{"formula": "Cr5W3", "sg": "Amm2, no. 38", "case": "(1 2 2) slab, NM calculation", "xc": "DFT-PBEsol", "surface energy γ [J/m²]": 3.71}
{"formula": "BaRh2Sn2", "sg": "I4/mmm, no. 139", "case": "(1 0 3) slab", "xc": "DFT-PBEsol", "electron work function [eV]": 3.81}
{"formula": "HfNZr", "sg": "P3m1, no. 156", "case": "(10-11) slab", "xc": "RPBE", "remark": "on the ZrN side of (10−11)", "dissociative adsorption barrier of gas-phase N2 (RPBE) [eV]": 0.00}
{"formula": "B6Co21Ge2", "sg": "Fm-3m, no. 225", "xc": "DFT-r2SCAN", "enthalpy of formation [eV atom⁻¹]": -0.11}
{"formula": "CuEr2Sb4", "sg": "P-4m2, no. 115", "xc": "DFT-r2SCAN", "B_0 [GPa]": 74}
{"formula": "Ga5Ti2Zr", "sg": "I4/mmm, no. 139", "xc": "r²SCAN+rVV10, from the elastic constants", "polycrystalline longitudinal sound velocity [km s⁻¹]": 5.72, "transverse elastic wave velocity v_t of the polycrystalline material [km s⁻¹]": 3.40, "θ_D from the elastic constants C_ij [K]": 443}
{"formula": "Ne63Li", "sg": "Fm-3m", "xc": "DFT-HSE06", "calculated energy band gap [eV]": 1.05}
{"formula": "HfN4Ti4", "sg": "I4/m, no. 87", "case": "nitrogen self-interstitial", "xc": "DFT-r2SCAN", "interstitial nitrogen binding energy [eV]": 3.40, "V(host + one N atom) − V(host) [Å³]": 0.8, "change in total magnetic moment of the cell on adding one N atom [μ_B]": 0.00}
{"formula": "AsKPt", "sg": "P213, no. 198", "case": "(1 1 0) slab", "xc": "RPBE", "H adsorption energy (RPBE) [eV]": -0.13, "RPBE adsorption energy of CO [eV]": -1.10, "ΔE(*H) − ΔE(*CO) (GGA-RPBE) [eV]": 0.97}
{"formula": "BiO9Ta3", "sg": "Pnma, no. 62", "xc": "DFT-r2SCAN", "electron self-trapping energy [eV]": 0.02, "depth of the electron polaron state below the conduction band minimum [eV]": 0.69, "energy level below the CBM of an electron self-trapped on Ta [eV]": 0.69}
{"formula": "AlCdCuTe3", "sg": "Cm, no. 8", "case": "(0 1 0) slab", "xc": "the study of adsorption in HSE06+D4 (starting from r²SCAN's structures)", "CO adsorption energy (HSE06+D4) [eV]": -0.66}
{"formula": "Ag7Mg", "sg": "Fm-3m, no. 225", "xc": "DFT-r2SCAN", "B_0 [GPa]": 95}
{"formula": "NO6Ta3", "sg": "C2/m, no. 12", "xc": "r²SCAN+rVV10", "mass density [g/cc]": 7.87, "E_hull (compound itself excluded from the hull) [meV per atom]": 96, "cohesion energy [eV atom⁻¹]": 7.42, "electronic density of states at the Fermi level N(E_F) [per eV per atom]": 0.07}
{"formula": "Hf2Sb3Sc3", "sg": "P63/mcm, no. 193", "xc": "DFT-r2SCAN", "elastic shear modulus [GPa]": 50, "E [GPa]": 128}
{"formula": "GeHfTe3", "sg": "Pnma, no. 62", "xc": "r²SCAN+rVV10", "elastic shear modulus [GPa]": 14, "E [GPa]": 36}
{"formula": "NaCl", "sg": "F-43m", "xc": "TDDFT on the F centre (PBE0, in an embedded cluster)", "TDDFT ⟨E_abs⟩ of the F center [eV]": 2.69, "position of the lowest-energy component of the F-center band from time-dependent DFT [eV]": 2.69, "F-center band splitting (TDDFT) [eV]": 0.00}